[rev-vdW-DF2 on r2SCAN+rVV10 geometries] Mg single atom on a free-standing 1H-MoSe2 monolayer with a single O-for-Se substitution in the top Se layer (remark: not checked against measurements): through-layer migration barrier for an atom landing on the upper face, relative to its landing site = 4.29 eV, activation energy for passing through the sheet from below, starting from the landing site = 3.59 eV
[r2SCAN ΔSCF on r2SCAN+rVV10 geometries] bare Ru(0001), C atom (bonded to H, 2 C and Mo, and to Ru of the surface; C-C 1.47 Å, C-Mo 2.41 Å, C-surface Ru 2.25 Å) of intact adsorbed Mo(C6H6)2, coverage 0.99 per nm² (remark: not checked against measurements; partly dissociated, with a bond stretched by over 18%; at best metastable, as a reacted form is lower): core-level C 1s binding-energy shift (relative to C bonded to H, 2 C and Mo in gaseous Mo(C6H6)2, after adding the adsorbate-free surface's work function) = -0.59 eV, initial-state part of the C 1s shift (relative to C bonded to H, 2 C and Mo in gaseous Mo(C6H6)2, after adding the adsorbate-free surface's work function) = 1.76 eV, final-state (screening) part of the C 1s shift (relative to C bonded to H, 2 C and Mo in gaseous Mo(C6H6)2, after adding the adsorbate-free surface's work function) = -2.35 eV
[r2SCAN+rVV10 on rev-vdW-DF2 geometries] bare monoclinic ZrO2(-111), ordered monolayer of the alcohol C4H10O (R-OH → RO* + H*, R = butyl, H* on a surface anion) (remark: this kind of calculation missed its lab check; at one density or more, protons moved, so the layer isn't quite the equation's product): surface density that minimises the energy per molecule, of the two values 2.25 and 4.51 = 2.25 molecules/nm²
[HSE06 on r2SCAN geometries] amorphous mixed oxide of indium, gallium and zinc in the atomic proportions 2:3:1, O atom (bonded to 2 Ga and 1 Zn; 2.85 Å from the defect) at an O vacancy holding two H (charge +2; as one H on metal and a hydroxyl; the missing O was bonded to 1 In and 2 Ga; nearest metals Ga at 1.9 Å, In at 1.9 Å, Ga at 3.1 Å, Ga at 3.2 Å and Ga at 3.6 Å) (remark: such values missed their lab check; a learned potential made the glass; includes a lasting rearrangement of the glass): ¹⁷O quadrupole coupling C_Q (eQV_zz/h) = 5.35 MHz
[PBEsol ΔSCF on r2SCAN+rVV10 geometries] amorphous SiO2 terminated with 2.1 OSiMe3 and 2.1 OH per nm², Br atom (bonded to Hf; Br-Hf 2.56 Å; one of 2 alike) of intact adsorbed HfBr4, surface concentration Γ = 0.69 nm⁻² (remark: its lab check passed, but had no case like this; one small patch, and a learned potential made the glass; the surface is metastable, as it has a lower form): binding energy E_b of the bromine 3d5/2 level with respect to the vacuum level of the surface without adsorbates (calibrated to one measured line) = 73.39 eV
[DFT (LDA)] monoclinic Hf0.5Zr0.5O2:Se (P21/c, Se on 6.25% of anion sites), zero external stress, random alloy modelled by one Hf16Zr16O60Se4 SQS (remark: not checked against measurements): relative energy with respect to the ferroelectric Pca2_1 phase = -79.1 meV per formula unit
[transition-state theory on r2SCAN+rVV10] silicon-rich hydrogenated amorphous silicon nitride (SiN:H) with 13% H (modelled as Si52N56H16), reaction Si-Si + H2 → Si-H + H-Si of one molecule with one Si-Si bond, at one 2.6 Å bond picked for a low transition state, with the attacked Si bonded to 2 N and 2 Si, and the leaving Si to 1 N and 3 Si at angles of 109°, 112° and 126° to the bond (remark: not checked against measurements; the glass is a bond-switching model; other bonds change too; no tunnelling or back reaction): pre-exponential factor including the ZPE term at 25 °C (log10 of the value in s⁻¹) = 11.0, log10 of the reaction rate constant k in s⁻¹ at 400 °C, starting from the molecular precursor state beside the bond = -0.3, log₁₀ of the pseudo-first-order rate constant per bond in s⁻¹, in equilibrium with gas at 1 bar and 400 °C = -4.0, pre-exponential factor including the ZPE term at 400 °C (log10 of the value in s⁻¹) = 10.6, log10 of the reaction rate constant k in s⁻¹ at 900 °C, starting from the molecular precursor state beside the bond = 4.1, log₁₀ of the pseudo-first-order rate constant per bond in s⁻¹, in equilibrium with gas at 1 bar and 900 °C = 0.4
[r2SCAN+rVV10] one Ca atom on free-standing monolayer h-BN with a Stone-Wales defect, at the transition state for passing through (remark: the atom heals the defect): signed height from the midplane of the layer, positive above = -2.17 Å, QTAIM charge of Ca = 0.84 e, Hirshfeld spin moment of Ca = 0.53 Bohr magnetons, spin moment of the whole cell (N↑ − N↓) = 0.0 Bohr magnetons, minimum Ca–N distance = 2.44 Å, minimum Ca–B distance = 2.49 Å
[r2SCAN with half a core hole] a-GaZnO (Ga:Zn = 5:1), O atom (neighbours Ga at 1.79 Å (which has 4 O), Zn at 1.94 Å (5 O), Ga at 1.97 Å (6 O)), defect-free, melt-quenched sample 3, broadened by 1 eV, energy scale aligned to the experimental peak of ZnO (remark: such values missed their lab check; a learned potential made the glass): O K-edge XANES onset energy at σ = 0.25 Mb = 532.24 eV, O K-edge absorption centroid position in the 528–548 eV window = 539.33 eV, position of the 1st of 4 absorption peaks at the O K edge = 535.5 eV, position of the 2nd of 4 oxygen K-edge absorption peaks = 537.8 eV, O K-edge XANES peak position (peak 3 of 4) = 539.9 eV, position of the 4th of 4 absorption peaks at the O K edge = 541.7 eV
[CCSD(T)//ωB97X-D3(BJ)] gas-phase dissociative electron attachment e⁻ + GeCl3(SMe) → GeCl2(SMe) + Cl⁻ (remark: not checked against measurements): thermochemical reaction threshold ΔE(0 K) = 0.32 eV
[LAK on r2SCAN geometries] amorphous mixed oxide of indium, gallium and zinc in the atomic proportions 3:2:1, O atom (bonded to 3 In at 2.00 to 2.14 Å), quenched structure 6, no defects (remark: such values missed their lab check; a learned potential made the glass): ¹⁷O quadrupole coupling C_Q (eQV_zz/h) = 3.11 MHz
[PBEsol + Landauer transport] Al at the Σ5 (310)[001] symmetric tilt boundary in body-centred cubic W, substitutional at W site, 6.3 solute atoms/nm² (remark: the same calculation in r2SCAN missed its lab check on pure metals' clean boundaries; the solute changed the boundary's structure; may not be converged): solute-induced increase in specific grain boundary resistance = 1.14 fΩ m², Sharvin-corrected specific resistance = 2.17 fΩ m², mean reflection coefficient for electrons = 67.3 %, Landauer conductance per unit cross-sectional area = 0.3103 ×10¹⁵ S/m²
[r2SCAN+rVV10] a-Al2SiO5, reaction Al-O + HCl → Al-Cl + H-O of one molecule with one Al-O bond, before exposure to the molecule, at a single typical 1.91 Å bond, target Al 6-fold coordinated by O, leaving O 3-fold by Al at 95° and 164° to the bond (remark: a learned potential made the glass): net charge on the attacked Al by Bader partitioning = 2.53 e, leaving O Bader charge = -1.64 e
[DFT-HSE06] HfZrO4 in Pc, F on O's site next to Ta on Hf's site, an ordered alloy, in its lowest form at each charge (remark: the pair may not be bound; not checked against measurements): relaxation volume for q = +1, E_F at the VBM = -1.0 Å^3, relaxation volume in charge state +1 with the Fermi level at the conduction band minimum = 0.8 Å^3
[ωB97X-D3(BJ)] product complex of the gas-phase protolysis Ni(CH2CHCH2)Cp + H2O2 → Ni(OOH)Cp + CH3CHCH2, singlet state: Ni–C separation for the bond that undergoes scission in the reaction = 2.02 Å, MBO of the Ni–C bond that breaks in the reaction = 1.19, H–O separation for the bond that undergoes scission in the reaction = 2.50 Å, MBO of the H–O bond that breaks in the reaction = 0.00, Ni–O distance (bond formed in the reaction) = 1.82 Å, MBO of the Ni–O bond that forms in the reaction = 0.84
[HSE06-D3//r2SCAN+rVV10] SiH3(NiPr2) adsorbed on an amorphous HfO2 surface carrying 6.7 F per nm², molecular adsorption, coverage 0.84 nm⁻² (remark: not checked against measurements; one small patch, and a learned potential made the glass; the surface is metastable, as it has a lower form): adsorption energy, negative when adsorption is favourable = -1.30 eV
[DFT-r2SCAN] a-InZnO (In:Zn = 1:2), Zn atom (bonded to 4 O; to 5 O without the defect; 2.42 Å from the defect) at an O vacancy (charge 0; the missing O was bonded to 3 In and 2 Zn; nearest metals Zn at 1.6 Å, In at 1.9 Å, In at 2.4 Å, Zn at 2.4 Å and In at 2.7 Å) (remark: not checked against measurements; a learned potential made the glass; includes a lasting rearrangement of the glass; with the core hole its sign may differ): initial-state chemical shift of the Zn 1s binding energy from its mean in the defect-free film = 0.15 eV, initial-state Zn 1s core-level binding energy shift relative to the same atom in the defect-free structure = 0.17 eV
[DFT-r2SCAN] gallium mononitride (GaN), Li–Mn defect pair (LiGa–MnGa), charge -1, Cs symmetry, local vibrational mode: the 7th highest of 7, in a phonon gap (remark: its lab check passed, but had no case like this): isotope shift Δω of the harmonic mode frequency for the ⁶Li defect relative to the ⁷Li defect = 25.9 cm-1
[LAK on r2SCAN geometries] a-InZnO (In:Zn = 2:1), O atom (bonded to 2 In and 2 Zn; 2.73 Å from the defect) at an O vacancy holding one H (charge +1; as H on metal; the missing O was bonded to 2 In and 1 Zn; nearest metals Zn at 1.8 Å, In at 2.1 Å, In at 2.6 Å, In at 3.7 Å and Zn at 3.8 Å) (remark: such values missed their lab check; a learned potential made the glass; includes a lasting rearrangement of the glass): ¹⁷O quadrupole coupling C_Q (eQV_zz/h) = 1.34 MHz
[r2SCAN + T-matrix] 4H-carborundum in P63mc, Au interstitial (Au(i)), 4H host, defect charge +1 (remark: not checked against measurements; the defect's scattering is probably a little low; a charged defect's resonance can depend on the cell's size; rough, as a distortion around the defect is nearly unstable; its structure depends on the supercell's size): lowest resonant phonon-scattering frequency, sharp or broad, from the scattering phase shifts = 1.5 THz
[HSE06 ΔSCF on r2SCAN+rVV10 geometries] pristine α-Al2O3(1-102), C atom (bonded to O and 2 C; one of 2 alike) of intact adsorbed acetylacetone (enol), surface concentration Γ = 0.82 nm⁻² (remark: at best metastable, as a reacted form is lower; less sure, as electrons probably drifted into a level that the hole pulls down): binding energy E_b of the carbon 1s level with respect to the vacuum level of the surface without adsorbates (calibrated to one measured line) = 293.39 eV
[r2SCAN+rVV10] bare Al(111) surface, band of the Hf-N stretch of N bonded to two C and Hf (mixed with the rock of CH3 bonded to N; 2 modes per cell) at the reacting site after the step Hf(NMe2)4 → Hf(NMe2)3* + NMe2*, cell area 1.1 nm² (remark: such values missed their lab check in r2SCAN+rVV10; the product may have lower forms): lowest harmonic frequency in the band = 527 cm-1, harmonic frequency ω of the band's highest-frequency mode = 537 cm-1
[r2SCAN with a full core hole] amorphous In2O3, O atom (neighbours In at 2.10 Å (which has 4 O), In at 2.17 Å (5 O), In at 2.24 Å (6 O), In at 2.41 Å (5 O); 2.57 Å from the defect) at an O vacancy (charge +2; the missing O was bonded to 3 In; nearest metals In at 2.2 Å, In at 2.4 Å, In at 2.6 Å, In at 3.0 Å and In at 3.4 Å), 1 eV broadening, energy scale calibrated to ZnO's measured peak (remark: such values missed their lab check; a learned potential made the glass): O K-edge XANES onset energy at σ = 0.25 Mb = 531.48 eV, O K-edge absorption centroid position in the 528–548 eV window = 537.79 eV, O K-edge absorption peak energy (single peak) = 533.4 eV
[DFT-r2SCAN] Ru-segregated Ir(111)/wz-AlN(000-1) coincidence interface, N-terminated, solute at the most stable interstitial site, one per 0.77 nm², 4:3 coincidence cell, 30° rotation, AlN strained by 1% and 1% (remark: not checked against measurements; an idealized interface, with no sites tried inside the AlN): impurity segregation energy with respect to the substitutional position in bulk Ir (negative = attractive) = 0.34 eV